DFT results

Calculations on Mn6FePt (space group P4/mmm, No. 123) with r2SCAN meta-GGA yield a near-Fermi-level density of states (DOS, window half-width ≈ 0.4 eV) of 1.276 states/eV per atom, a spin polarisation near the Fermi level of 19.45 % and a maximum atom-resolved spin moment of 3.062 Bohr magnetons.